Computed values

[transition-state theory on r2SCAN+rVV10] bare Ir(111), HfCl4 adsorbed, 1.02 nm² cell: Arrhenius E_a for molecular desorption at 250 °C = 2.18 eV, log10 of the desorption prefactor of the molecularly adsorbed species in s⁻¹ at 250 °C = 17.5, base-10 logarithm of the rate constant for desorption of the intact molecule in s⁻¹ at 150 °C = -8.5, base-10 logarithm of the rate constant for desorption of the intact molecule in s⁻¹ at 250 °C = -3.5, base-10 logarithm of the rate constant for desorption of the intact molecule in s⁻¹ at 350 °C = -0.2, base-10 logarithm of the rate constant for desorption of the intact molecule in s⁻¹ at 450 °C = 2.3
[ωB97M-V//ωB97X-D3(BJ)] the gas-phase dissociation AlF3(NCMe)⁺ → AlF3⁺ + MeCN, NCMe: acetonitrile (remark: not checked against measurements; unsure, as CCSD(T) disagrees): energy change on dissociation at 0 K = 3.49 eV
[ωB97X-D3(BJ)] gaseous ZnCl2(C2H4), name: dichloro(ethylene)zinc: Hirshfeld charge of the zinc atom = 0.50 e, Hirshfeld (stockholder) charge of each Cl atom = -0.32 e, Hirshfeld charge on the C2H4 ligand = 0.15 e
[harmonic transition-state theory on optB88-vdW//rev-vdW-DF2] dissociation of adsorbed Ta(HBr)(NH)Br2 to adsorbed Ta(NH)Br2 and HBr on N-terminated ε-TaN(10-11) (remark: the same calculation in rev-vdW-DF2 missed its lab check on barriers): base-10 logarithm of the forward reaction rate constant in s⁻¹ at 200 °C = 8.4, base-10 logarithm of the forward reaction rate constant in s⁻¹ at 300 °C = 9.1, base-10 logarithm of the forward reaction rate constant in s⁻¹ at 400 °C = 9.6, log10 of the reverse rate constant in s⁻¹ at 300 °C, per site at unit coverages = 3.9
[rev-vdW-DF2//PBE0-D3(BJ)] gas-phase reaction Ni(EtCp)2 → Ni(EtCp)(CH3) + cyclo[C(CH2)CHCHCHCH] (remark: not checked against measurements): Δ_rH(298 K) = 246.1 kJ mol⁻¹
[r2SCAN] 3C-SiC (F-43m) with Al on 3.12% of the Si sites (1.5×10²¹ cm⁻³), periodic array of neutral dopants, at the undoped r2SCAN lattice, site symmetry -43m (remark: not checked against measurements): mean radius R_1 of the first coordination shell of Al = 1.973 Å, displacement of the Al atom from its ideal lattice site = 0.00 Å, average first-shell distance around the replaced atom in the undoped lattice = 1.887 Å
[r2SCAN+rVV10] wurtzite ZnO(0001) with a bridging hydroxyl coverage of 5.6 OH/nm², reaction O-ZnEt* + OH → O-Zn(OH)* + Et (ligand's substitution by a radical; following O-H* + ZnEt2 → O-ZnEt* + C2H6; the grafted Zn is bonded to one O and one OH of the surface), 1.08 nm² slab cell (remark: the polar slab has an unscreened field): zero-point energy correction to the reaction energy from the separated reactants to the separated products = 0.03 eV
[PBEsol] wurtzite AlN with 25% Sc on the cation sublattice, (0001) film, -3% epitaxial strain, one Al36Sc12N48 SQS supercell (remark: the same calculation in r2SCAN+rVV10 missed its lab check): high-frequency relative permittivity ε_∞ perpendicular to c = 5.18, high-frequency dielectric constant parallel to the c axis = 5.42